Computed values

compound & symmetry & case & method & remark & result \\
\hline
IrCoAl$_2$ & P4/mmm, no. 123 & +3% equibiaxial strain in (001) & r2SCAN & - & density of states within about 0.2 eV of the Fermi level 0.216 states/eV per atom; mean Fermi velocity 6.311 10⁵ m/s; spin polarisation near the Fermi level 27.39 %; largest spin moment on one atom 0.682 μB; mean in-plane stress, positive in tension 11.28 GPa \\
Ag$_3$AsSe$_4$ & P$\bar{4}$3m, no. 215 & - & rSCAN & doubtful & density of states within about 0.2 eV of the Fermi level 0.375 states/eV per atom \\
V3Ru2Fe2 & C2/m & spins 120° spiral & r2SCAN & doubtful & energy relative to the parallel start 183.0 meV per Fe atom \\
Rb$_2$MnI$_6$ & Fm$\bar{3}$m, no. 225 & - & PBEsol+DMFT & - & largest lasting moment of a d shell in the paramagnet 3.778 μB; largest instantaneous moment of a d shell 3.942 μB \\
Mg5Sn3 & P4/mmm & - & AM05 & - & computed band gap 0.00 eV \\
C$_{16}$H$_{30}$Si$_2$ & P$\bar{1}$, no. 2 & at 0.5 gigapascals & r²SCAN+D3(BJ) & without LO-TO splitting & top optical phonon 3138 cm-1 \\
ordered Ga$_2$SiTe$_{0.5}$Se$_{0.5}$ & I$\bar{4}$, no. 82 & at 4 gigapascals & WC & - & computed smallest direct gap 0.835 eV \\
MnTiVO$_4$ & Cm, no. 8 & - & EV93 & - & density of states within about 0.2 eV of the Fermi level 0.207 states/eV per atom; spin polarisation near the Fermi level -12.60 %; largest spin moment on one atom 4.302 μB \\
Pb$_2$MnNSb & P4/mmm, no. 123 & same cell size and shape as Pb$_2$CaNSb & vdW-DF-C09 & - & density of states within about 0.2 eV of the Fermi level 0.431 states/eV per atom; spin polarisation near the Fermi level -13.28 %; largest spin moment on one atom 4.446 μB \\
PuGa$_2$ & P6/mmm, no. 191 & +2.25% equibiaxial strain in (11$\bar{2}$0) & PBEsol & - & strain normal to the (11-20) plane -1.601 % \\
Ta$_2$SnS$_2$Se$_4$ & P3m1, no. 156 & - & rev-vdW-DF2 & - & volume 23.0 Å³/atom \\
Cu2Ge & P4/nmm & - & LDA & - & volume 13.0 Å³/atom \\